| Formula | Space group | System | Functional | ΔH$_{f}$ [eV atom⁻¹] |
|---|---|---|---|---|
| V3Ni2Ge | Fd-3m | - | DFT (r2SCAN) | -0.21 |
| ScTi4P5 | P63/mmc | - | r2SCAN+rVV10 | -1.39 |
| Ni$_{3}$Ga$_{2}$Sb$_{4}$ | P2$_{1}$/m, monoclinic | - | r2SCAN+rVV10 | -0.23 |
| AgRuTaO$_{5}$ | P2$_{1}$/c, monoclinic | - | DFT (r2SCAN) | -1.80 |
| Au2GaSi2 | P21/m | - | DFT (r2SCAN) | -0.09 |
| Zn$_{7}$FeGaO$_{10}$ | R3m, rhombohedral | - | r2SCAN+U | -1.74 |
| Cu$_{2}$TiO$_{4}$ | C2/c, monoclinic | - | DFT (r2SCAN) | -1.67 |
| ZrCr$_{2}$ | I4$_{1}$/amd, tetragonal | - | DFT (r2SCAN) | 0.12 |
| NdTiTe3 | Pnma | - | r2SCAN+rVV10 | -1.26 |
| Ga$_{2}$Ge$_{3}$Bi$_{5}$ | P1, triclinic | - | r2SCAN+rVV10 | 0.06 |
| AgSc2O2(PO4) | P-1 | - | r2SCAN+rVV10 | -2.80 |
| Sn$_{5}$Te$_{4}$ | P$\bar{3}$1m, trigonal | - | r2SCAN+rVV10 | -0.21 |
| Ga(CO3)F | P-1 | - | r2SCAN+rVV10 | -1.92 |
| Co$_{2}$Au$_{2}$O$_{5}$ | P$\bar{3}$m1, trigonal | - | r2SCAN+U | -0.70 |
| RhVS$_{3}$ | P2$_{1}$/m, monoclinic | - | r2SCAN+rVV10 | -0.89 |
| CoC | P-3m1 | - | r2SCAN+rVV10 | 0.03 |
| Ba2MgTe3 | Pnma | - | DFT (r2SCAN) | -1.76 |
| ScIrS$_{3}$ | C2/m, monoclinic | - | r2SCAN+rVV10 | -1.31 |
| Ta2Ni7Se | P4/nmm | - | r2SCAN+rVV10 | -0.34 |
| Ca$_{3}$B$_{4}$ | Pmc2$_{1}$, orthorhombic | ISPIN = 1 | DFT (r2SCAN) | -0.25 |
| Sr2Sc2O5 | Pnna | - | DFT (r2SCAN) | -3.38 |
| RhZn$_{3}$Sb$_{3}$ | P2$_{1}$/m, monoclinic | - | r2SCAN+rVV10 | -0.16 |
| Au$_{2}$P$_{2}$S$_{6}$ | R$\bar{3}$m, rhombohedral | - | DFT (r2SCAN) | -0.16 |
| YCoGe | P4/nmm, tetragonal | - | DFT (r2SCAN) | -0.65 |